First-principles data

With r²SCAN+rVV10, we obtain for the reaction Zr-O-H* + Sn(NMe2)4 → Zr-O-Sn(NMe2)3* + HNMe2 (next cycle's ligand exchange; following O-H* + ZrCl4 → O-ZrCl3* + HCl and then O-ZrCl3* + H2O → O-ZrCl2(OH)* + HCl and then O-ZrCl2(OH)* + H2O → O-ZrCl(OH)2* + HCl and then O-ZrCl(OH)2* + H2O → O-Zr(OH)3* + HCl; the grafted Zr is bonded to one O and one OH of the surface) on low-cristobalite SiO₂(101) carrying 4.9 single (Q³) SiOH groups per 100 Å² (1.63 nm² cell) a computed gap between the highest occupied and lowest unoccupied levels of the unreacted thin slab (surface states included) of 6.42 eV, a computed E_gap (thin slab, incl. surface states, TS) of 3.35 eV and a computed post-reaction bandgap of the thin slab with surface states included and any volatile product desorbed of 2.79 eV.